Computed values

Calculations on dipotassium magnesium dicarbonate (R-3m) with Boltzmann equation in r2SCAN yield a r2SCAN direction-averaged lattice thermal conductivity κ_L at 300 K of 2.41 W/(m K), a κ_ph anisotropy ratio (max/min, 300 K, r2SCAN-BTE) of 1.99, a lattice thermal conductivity along the least conductive direction at 300 K (BTE, r2SCAN) of 1.45 W/(m K) and a r2SCAN Boltzmann-equation mean phonon linewidth relative to frequency at 300 K of 3.9 %.
With Boltzmann equation in r2SCAN, we obtain for monoclinic ScOF (P21/c) a r2SCAN direction-averaged lattice thermal conductivity κ_L at 300 K of 8 W/(m K), a κ_ph anisotropy ratio (max/min, 300 K, r2SCAN-BTE) of 1.46, a lattice thermal conductivity along the least conductive direction at 300 K (BTE, r2SCAN) of 6.44 W/(m K) and a r2SCAN Boltzmann-equation mean phonon linewidth relative to frequency at 300 K of 1.9 %.